Computed values

With r²SCAN, we obtain for a Ge substitutional on Al (site 3 of 3) in Al4Au3MgCa2 [C222, #21] (1 in every 12 substituted) a lattice constant a of 6.040 Å, a lattice constant b of 6.050 Å, a lattice constant c of 11.23 Å, a mean distance from the doped site to its 5 nearest neighbours of 2.713 Å and a change in volume per atom of -0.146 %.

Calculations on Al2Ga2InP5 [Cm, #8] with HSE yield a lattice constant a of 13.01 Å, a lattice constant b of 3.924 Å, a lattice constant c of 9.625 Å, a density of 3.593 g/cm³, a mean distance to the nearest neighbour of 2.382 Å and a β of the conventional cell of 119.4 °.